First-principles data

NbWMoO$_{9}$ (P3m1) by DFT-r2SCAN -> crystallographic density D$_{x}$ 4.964 g cm⁻³, average distance from each atom to its closest neighbor 1.813 Å, a 5.450 Å, unit-cell edge length c 6.719 Å
Rb$_{3}$KI$_{4}$ (Cmmm) by DFT-r2SCAN -> crystallographic density D$_{x}$ 3.391 g cm⁻³, average distance from each atom to its closest neighbor 3.635 Å, a 10.37 Å, b-axis length 14.65 Å, unit-cell edge length c 5.179 Å, mean K-site bond distance (CN = 6) 3.607 Å